DFT results

L13 Pt₃Cu | r2SCAN | mass per unit volume: 18.62 g/cc | decomposition energy ΔEd (compound minus competing phases): -19 meV atom⁻¹ | cohesive energy of the solid: 5.38 eV per atom | density of states at the Fermi level: 0.73 per eV per atom
MoS₂ containing 10^20.55 Nb atoms/cm³, grown at 1100 °C and anion richness 0.8 (0 = anion-poor, 1 = anion-rich) | HSE06 defect energies with mass action (remark: an upper limit) | log10 of the compensating charge concentration in cm⁻³: 12